- ordered Sn2Te2Se0.5S0.5 (P2/m): vdW-DF2 ν_H 0.415
- Sr4Ga6O12Te (I-43m): GGA-PBEsol ν_H 0.386, polycrystalline longitudinal elastic wave velocity v_l 5.041 km/s, shear sound speed (polycrystalline) 2.173 km/s, θ_D^el 273.1 K
- CaSnSr (F-43m): PBEsol0 ν_H 0.236, polycrystalline longitudinal elastic wave velocity v_l 4.049 km/s, shear sound speed (polycrystalline) 2.381 km/s, θ_D^el 233.1 K
- CuMoNi2 (Pmm2): GGA-PBEsol ν_H 0.379, polycrystalline longitudinal elastic wave velocity v_l 5.654 km/s, shear sound speed (polycrystalline) 2.497 km/s, θ_D^el 367.9 K
- vacancy-ordered double perovskite cesium hexabromozirconate: rev-vdW-DF2 ν_H 0.270, polycrystalline longitudinal elastic wave velocity v_l 2.392 km/s, shear sound speed (polycrystalline) 1.343 km/s, θ_D^el 135.5 K
- Ba2O6ScZr (Fm-3m): GGA-PBEsol ν_H 0.269, polycrystalline longitudinal elastic wave velocity v_l 6.490 km/s, shear sound speed (polycrystalline) 3.648 km/s, θ_D^el 495.5 K
- AlOSr3 (Pm-3m): GGA-PBEsol ν_H 0.303, polycrystalline longitudinal elastic wave velocity v_l 4.275 km/s, shear sound speed (polycrystalline) 2.273 km/s, θ_D^el 252.6 K
- Ba4O3 (P-43m): BEEF-vdW ν_H 0.359, polycrystalline longitudinal elastic wave velocity v_l 3.190 km/s, shear sound speed (polycrystalline) 1.494 km/s, θ_D^el 156.7 K
- CNbSiW (Pmm2): GGA-PBEsol ν_H 0.330, polycrystalline longitudinal elastic wave velocity v_l 6.066 km/s, shear sound speed (polycrystalline) 3.058 km/s, θ_D^el 430.0 K
- As4Pb3 (P-43m): rev-vdW-DF2 ν_H 0.290, polycrystalline longitudinal elastic wave velocity v_l 2.614 km/s, shear sound speed (polycrystalline) 1.421 km/s, θ_D^el 150.7 K
- As3Sc4Se (Pm-3m): BEEF-vdW ν_H 0.225, polycrystalline longitudinal elastic wave velocity v_l 5.661 km/s, shear sound speed (polycrystalline) 3.371 km/s, θ_D^el 404.4 K
- S8SiSn6 (F-43m): rVV10 ν_H 0.243, polycrystalline longitudinal elastic wave velocity v_l 2.678 km/s, shear sound speed (polycrystalline) 1.560 km/s, θ_D^el 163.3 K
- Al4MgNb (F-43m): GGA-PBEsol ν_H 0.233, polycrystalline longitudinal elastic wave velocity v_l 7.245 km/s, shear sound speed (polycrystalline) 4.277 km/s, θ_D^el 553.1 K
- MoNi2 (Fd-3m): GGA-PBEsol ν_H 0.292, polycrystalline longitudinal elastic wave velocity v_l 6.666 km/s, shear sound speed (polycrystalline) 3.611 km/s, θ_D^el 526.8 K
- zinc-blende AlAs (F-43m), at 6 GPa: GGA-PBEsol ν_H 0.322, polycrystalline longitudinal elastic wave velocity v_l 6.130 km/s, shear sound speed (polycrystalline) 3.140 km/s, θ_D^el 377.6 K [experiment: AlAs (F-43m) at ambient pressure: longitudinal speed of sound 5.7 km/s (approximate, derived from GaAs/AlAs superlattice line frequencies with elastic model, along growth axis, Raman folded acoustic phonons); AlAs (sphalerite, F-43m) at ambient pressure: Debye temperature 417 K; AlAs (zincblende, F-43m) at ambient pressure: Poisson's ratio 0.3]
- CsCl-type CsBr (Pm-3m): r²SCAN ν_H 0.249, polycrystalline longitudinal elastic wave velocity v_l 2.536 km/s, shear sound speed (polycrystalline) 1.467 km/s, θ_D^el 141.2 K [experiment: Poisson's ratio 0.266 (CsCl structure, 293 K, Hill average of single-crystal constants, ultrasonic pulse), longitudinal speed of sound 2.491 km/s (CsCl type, single crystal, 286 K, Hill average of single-crystal constants, ultrasonic pulse), transverse speed of sound 1.413 km/s (CsCl type, single crystal, 286 K, Hill average of single-crystal constants, ultrasonic pulse), Debye temperature 136.8 K (CsCl structure, 293 K, from elastic constants, Hill average of single-crystal constants)]
- Cr3W5 (Im-3m): HSE ν_H 0.260, polycrystalline longitudinal elastic wave velocity v_l 5.906 km/s, shear sound speed (polycrystalline) 3.363 km/s, θ_D^el 459.5 K
- CaH6IrK (F-43m): HSE ν_H 0.276, polycrystalline longitudinal elastic wave velocity v_l 4.002 km/s, shear sound speed (polycrystalline) 2.228 km/s, θ_D^el 323.4 K
- Cs2AgPbF6 (Fm-3m): HSE ν_H 0.353, polycrystalline longitudinal elastic wave velocity v_l 3.201 km/s, shear sound speed (polycrystalline) 1.524 km/s, θ_D^el 187.4 K
- pyrite-type germanium(IV) oxide: GGA-PBEsol ν_H 0.251, polycrystalline longitudinal elastic wave velocity v_l 8.338 km/s, shear sound speed (polycrystalline) 4.809 km/s, θ_D^el 772.3 K [experiment: GeO2 (amorphous): longitudinal speed of sound 3510 m/s, Debye temperature 309 K (low-temperature limit); GeO2 (amorphous, vitreous): Poisson's ratio 0.197 (298 K); GeO2 (rutile, P42/mnm): transverse speed of sound 4.902 km/s (293 K, Hill average of single-crystal elastic constants, ultrasonic pulse)]
- ordered Lu3Al0.5Ga0.5N (Fm-3m): GGA-PBEsol ν_H 0.198, polycrystalline longitudinal elastic wave velocity v_l 4.567 km/s, shear sound speed (polycrystalline) 2.802 km/s, θ_D^el 345.1 K
- Al2SrY (Amm2): GGA-PBEsol ν_H 0.224, polycrystalline longitudinal elastic wave velocity v_l 4.640 km/s, shear sound speed (polycrystalline) 2.767 km/s, θ_D^el 304.5 K
- AgIn2Zn (Amm2): GGA-PBEsol ν_H 0.354, polycrystalline longitudinal elastic wave velocity v_l 3.313 km/s, shear sound speed (polycrystalline) 1.576 km/s, θ_D^el 193.7 K
- CCo6In2N (Fm-3m): GAM ν_H 0.228, polycrystalline longitudinal elastic wave velocity v_l 5.858 km/s, shear sound speed (polycrystalline) 3.477 km/s, θ_D^el 507.6 K
- Na3TaS4 (P-43m): GGA-PBEsol ν_H 0.308, polycrystalline longitudinal elastic wave velocity v_l 2.718 km/s, shear sound speed (polycrystalline) 1.431 km/s, θ_D^el 138.6 K
- AuLaSn (F-43m): r²SCAN ν_H 0.322, polycrystalline longitudinal elastic wave velocity v_l 3.603 km/s, shear sound speed (polycrystalline) 1.847 km/s, θ_D^el 202.5 K
- InPO4 (F-43m): LDA ν_H 0.445, polycrystalline longitudinal elastic wave velocity v_l 6.665 km/s, shear sound speed (polycrystalline) 2.100 km/s, θ_D^el 254.4 K
- V3PtN (Pm-3m): GGA-PBEsol ν_H 0.284, polycrystalline longitudinal elastic wave velocity v_l 6.684 km/s, shear sound speed (polycrystalline) 3.668 km/s, θ_D^el 535.2 K
- NiRuTiZn (Pmmm): GGA-PBEsol ν_H 0.327, polycrystalline longitudinal elastic wave velocity v_l 5.898 km/s, shear sound speed (polycrystalline) 2.990 km/s, θ_D^el 426.5 K
- Be5Zn (F-43m): LDA ν_H 0.160, polycrystalline longitudinal elastic wave velocity v_l 8.852 km/s, shear sound speed (polycrystalline) 5.631 km/s, θ_D^el 899.1 K
- BaLi3 (Pmmm): GGA-PBEsol ν_H 0.211, polycrystalline longitudinal elastic wave velocity v_l 3.139 km/s, shear sound speed (polycrystalline) 1.899 km/s, θ_D^el 201.5 K
- Ge3P4 (P-43m): r²SCAN ν_H 0.194, polycrystalline longitudinal elastic wave velocity v_l 5.644 km/s, shear sound speed (polycrystalline) 3.478 km/s, θ_D^el 418.4 K